First-principles data

| Formula | Space group | System | Theory | Result |
|---|---|---|---|---|
| Nb8AlGaGe2 | P422 | - | AM05 | density of states within about 0.4 eV of the Fermi level 0.720 states/eV per atom |
| Be2V | P63/mmc | on the lattice of Be2Mo | PBEsol | density of states within about 0.4 eV of the Fermi level 0.867 states/eV per atom |
| Ru3Si2Zn | P4/mmm | - | OFR2 | density of states within about 0.4 eV of the Fermi level 0.563 states/eV per atom |
| Ta4CuNi2 | Cmmm | - | HSE06 | density of states within about 0.4 eV of the Fermi level 0.682 states/eV per atom; shear modulus (Hill average) 110.0 GPa; Young's modulus (Hill average) 281.4 GPa; highest zone-centre vibration of the computed cell 315.0 cm⁻¹; energy of mixing from Ta4Cu3 and Ta4Ni3 in the P6/mmm structure 22.07 meV/atom; Poisson's ratio (Hill average) 0.280 |
| Y6LuScO2 | Fm-3m | - | HSE06 | density of states within about 0.4 eV of the Fermi level 1.005 states/eV per atom; highest zone-centre vibration of the computed cell 275.4 cm⁻¹; energy of mixing from Y3ScO and Y3LuO in the Pm-3m structure 2.257 meV/atom |
| AuPd2Sn2 | C2/m | - | HSE06 | density of states within about 0.4 eV of the Fermi level 0.256 states/eV per atom |
| W3TeSe8 | R-3m | - | r2SCAN+SOC | density of states within about 0.4 eV of the Fermi level 0.642 states/eV per atom |
| tetragonal OPt | - | - | rSCAN | density of states within about 0.4 eV of the Fermi level 0.213 states/eV per atom |